Calculated properties

ordered Ga$_{0.875}$Al$_{0.125}$S in P3m1, #156 by rVV10 (remark: without LO-TO splitting) -> top zone-centre optical mode 436 cm^-1
V$_6$C$_3$O in R3, #146 by PET-OMAD-S (machine-learned potential) (remark: without LO-TO splitting) -> top zone-centre optical mode 725 cm^-1
C$_6$H$_2$Br$_2$N$_2$O in P2$_1$2$_1$2$_1$, #19, under 4 GPa pressure by rVV10 (remark: without LO-TO splitting) -> top zone-centre optical mode 3162 cm^-1
SrZn$_2$YTe$_4$ in P2/m, #10 by PBEsol (remark: without LO-TO splitting) -> top zone-centre optical mode 170 cm^-1
TiAu$_6$Ag in C2/m, #12 by EAM (force field) (remark: without LO-TO splitting) -> top zone-centre optical mode 197 cm^-1
Na$_3$CrBr$_6$ in P$\bar{3}$1c, #163 by r²SCAN (remark: without LO-TO splitting) -> top zone-centre optical mode 277 cm^-1
Pt$_2$NiGa in P4/mmm, #123 by PET-OMat-S (machine-learned potential) (remark: without LO-TO splitting) -> top zone-centre optical mode 222 cm^-1
TiFe$_2$Cd in P4/mmm, #123 by PBEsol (remark: doubtful; without LO-TO splitting) -> top zone-centre optical mode 285 cm^-1
C$_{30}$H$_{32}$N$_2$O$_2$ in P$\bar{1}$, #2, under 4 GPa pressure by rVV10 (remark: doubtful: the cell isn't fully relaxed; without LO-TO splitting) -> top zone-centre optical mode 3135 cm^-1
TiWIr$_6$ in P$\bar{6}$m2, #187 by SevenNet-0 (machine-learned potential) (remark: without LO-TO splitting) -> top zone-centre optical mode 191 cm^-1
MgPtO$_3$ in P6$_3$22, #182 by r2SCAN+D3(BJ) (remark: without LO-TO splitting) -> top zone-centre optical mode 625 cm^-1
Na$_3$Mg$_4$Y in P4/mmm, #123 by SevenNet-l3i5 (machine-learned potential) (remark: without LO-TO splitting) -> top zone-centre optical mode 170 cm^-1
Ni$_4$Cu$_3$In$_3$ in P2/m, #10 by MACE-MPA-0 (machine-learned potential) (remark: without LO-TO splitting) -> top zone-centre optical mode 240 cm^-1
ScPt$_5$In$_2$ in I4/mmm, #139 by PET-OMat-S (machine-learned potential) (remark: without LO-TO splitting) -> top zone-centre optical mode 232 cm^-1
MnIrCoGe in F$\bar{4}$3m, #216 by PET-OMat-S (machine-learned potential) (remark: without LO-TO splitting) -> top zone-centre optical mode 242 cm^-1
Co$_3$Au$_7$ in C2/m, #12 by EAM (force field) (remark: without LO-TO splitting) -> top zone-centre optical mode 181 cm^-1